Calculated properties

Task: estimate the r2SCAN result for W$_{2}$TiHfO$_{8}$ in P1.
Answer: average distance from Ti to its 7 nearest neighbors 2.077 Å

Task: estimate the PBE result for ZrTiO$_{4}$ in P2$_{1}$.
Answer: average distance from Ti to its 7 nearest neighbors 2.071 Å